LuIr2 [Fd-3m] by r²SCAN → resistivity at 300 K 75.0 μΩ cm
Na3DyCl6 [No. 14] by r²SCAN+rVV10 → isochoric specific heat at 298 K 0.535 J/(g K)